DFT results

| compound | case | method | remark | thermochemical threshold energy at 0 K [eV] |
|---|---|---|---|---|
| gas-phase electron-impact dissociative ionization InF3(C2H4) + e⁻ → F⁺ + InF2(C2H4) + 2e⁻ | - | ωB97M-V//ωB97X-D3(BJ) | not checked against measurements | 22.11 |
| gas-phase dissociative ionization e⁻ + Hacac → CH3CCHC(O)CH3 + OH⁺ + 2 e⁻ | parent molecule: acetylacetone (enol) | r2SCAN-D4//ωB97X-D3(BJ) | - | 18.01 |
| gas-phase dissociative electron attachment e⁻ + CuCp(CO) → CuCp⁻ + CO | - | ωB97M-V//ωB97X-D3(BJ) | not checked against measurements; a structure keeps a stray imaginary mode | 1.04 |
| electron-impact ion-pair formation of Hf⁺ and I⁻ from gas-phase HfI | - | r2SCAN-D4//ωB97X-D3(BJ) | not checked against measurements; an atom's spin-orbit lowering may be too small | 7.04 |
| the gas-phase dissociative electron attachment e⁻ + WCl3Br → WCl2Br + Cl⁻ | - | B2GP-PLYP-D3(BJ)//ωB97X-D3(BJ) | not checked against measurements | 0.44 |
| electron-induced cleavage of a free C2F3I molecule into neutral CFI, the CF2⁺ fragment ion and 2 outgoing electrons | parent molecule: trifluoroiodoethylene | ωB97M-V//ωB97X-D3(BJ) | - | 15.09 |
| gas-phase dissociative ionization e⁻ + AlCl3(NCMe) → AlCl3 + MeCN⁺ + 2 e⁻ | NCMe: acetonitrile | CCSD(T)//ωB97X-D3(BJ) | not checked against measurements | 13.36 |
| the gas-phase dissociative electron attachment e⁻ + RuBr(CO)4 → Ru(CO)4⁻ + Br | - | PBE0-D3(BJ)//ωB97X-D3(BJ) | not checked against measurements | 0.50 |
| the gas-phase ion-pair formation e⁻ + BMe2(SMe) → BMe2⁺ + SMe⁻ + e⁻ | - | r2SCAN-D4//ωB97X-D3(BJ) | not checked against measurements | 8.76 |
| electron-induced cleavage of a free MoCl5(NH2) molecule into neutral MoCl5, the NH2⁺ fragment ion and 2 outgoing electrons | - | ωB97M-V//ωB97X-D3(BJ) | not checked against measurements | 12.34 |
| gas-phase dissociative ionization e⁻ + TaCl4(OEt) → TaCl3(OEt) + Cl⁺ + 2 e⁻ | - | r2SCAN-D4//ωB97X-D3(BJ) | not checked against measurements | 17.05 |
| gas-phase electron-impact dissociative ionization GeOF2 + e⁻ → F⁺ + GeOF + 2e⁻ | - | CCSD(T)//ωB97X-D3(BJ) | not checked against measurements | 21.99 |
| dissociative attachment process e + BClBr2 → Br + BClBr⁻ in the gas phase | - | PBE0-D3(BJ)//ωB97X-D3(BJ) | not checked against measurements | 2.89 |
| gas-phase dissociative ionization e⁻ + Zr(NEtMe)2 → Zr(NEtMe) + NEtMe⁺ (rearranged) + 2 e⁻ | - | ωB97M-V//ωB97X-D3(BJ) | not checked against measurements; a ground state's spin is unsure; spin-contaminated | 8.97 |
| gas-phase dissociative electron attachment e⁻ + AlH2(iBu) → AlH2 + iBu⁻ | - | r2SCAN-D4//ωB97X-D3(BJ) | not checked against measurements | 3.10 |
| the gas-phase dissociative ionization e⁻ + AlMe2(hfac) → AlMe2⁺ + hfac + 2 e⁻ | hfac: hexafluoroacetylacetonato | B2GP-PLYP-D3(BJ)//ωB97X-D3(BJ) | not checked against measurements | 12.26 |
| gas-phase dissociative electron attachment e⁻ + Nb(NtBu)F3 → NbF3 + NtBu⁻ | - | ωB97M-V//ωB97X-D3(BJ) | not checked against measurements; a ground state's spin is unsure | 5.23 |
| gas-phase ion-pair formation e⁻ + SiHMe2 → SiMe2⁺ + H⁻ + e⁻ | - | ωB97M-V//ωB97X-D3(BJ) | not checked against measurements | 9.65 |
| gas-phase DI process e⁻ + MoCl5(OH) → 2e⁻ + MoCl5⁺ + OH | - | ωB97M-V//ωB97X-D3(BJ) | not checked against measurements | 11.16 |
| gas-phase electron-impact dissociative ionization MnBr(CO)3 + e⁻ → Br⁺ + Mn(CO)3 + 2e⁻ | - | ωB97M-V//ωB97X-D3(BJ) | not checked against measurements | 15.25 |
| gas-phase DEA channel IrI(CO)2 + e⁻ → IrI(CO)⁻ + CO | - | r2SCAN-D4//ωB97X-D3(BJ) | not checked against measurements | -0.42 |
| gas-phase dissociative electron attachment e⁻ + tmeda → (CH3)2NCH2CH2⁻ + NMe2 | parent molecule: tetramethylethylenediamine | ωB97M-V//ωB97X-D3(BJ) | not checked against measurements | 3.05 |
| gas-phase ion-pair formation e⁻ + MoO(Me-amd)2 → Mo(Me-amd)2⁺ + O⁻ + e⁻ | Me-amd: N,N'-dimethylacetamidinato | ωB97M-V//ωB97X-D3(BJ) | not checked against measurements | 10.93 |
| gas-phase DEA channel Al(SiH3)Cl2 + e⁻ → AlCl2⁻ + SiH3 | - | CCSD(T)//ωB97X-D3(BJ) | not checked against measurements | 0.69 |
| dissociative attachment process e + CF3CHF → H + CF3CF⁻ in the gas phase | parent molecule: 1,2,2,2-tetrafluoroethyl radical | r2SCAN-D4//ωB97X-D3(BJ) | not checked against measurements | 2.30 |
| dissociative attachment process e + WH2F4 → H + WHF4⁻ in the gas phase | - | B2GP-PLYP-D3(BJ)//ωB97X-D3(BJ) | not checked against measurements | -0.25 |
| gas-phase dissociative electron attachment e⁻ + MoCp(allyl)(CO)2 → MoCp(allyl)(CO)⁻ + CO | - | PBE0-D3(BJ)//ωB97X-D3(BJ) | not checked against measurements | 0.95 |
| gas-phase dissociative electron attachment e⁻ + GeMe(CF3) → GeMe + CF3⁻ | - | r2SCAN-D4//ωB97X-D3(BJ) | not checked against measurements | 1.10 |
| gas-phase dissociative electron attachment e⁻ + SnMe2(vinyl) → SnMe(vinyl)⁻ + CH3 | - | CCSD(T)//ωB97X-D3(BJ) | not checked against measurements | 0.66 |
| gas-phase dissociative electron attachment e⁻ + pyridine → C5H4N (SMILES [c]1ccncc1) + H⁻ | - | B2GP-PLYP-D3(BJ)//ωB97X-D3(BJ) | not checked against measurements | 4.23 |
| gas-phase dissociative ionization e⁻ + TiMeF → TiMe + F⁺ + 2 e⁻ | - | ωB97M-V//ωB97X-D3(BJ) | not checked against measurements | 23.82 |
| Cu⁺ production in the gas phase through e⁻ + CuBr → Cu⁺ + Br + 2e⁻ | - | B2GP-PLYP-D3(BJ)//ωB97X-D3(BJ) | not checked against measurements; includes a large, rough spin-orbit shift | 11.04 |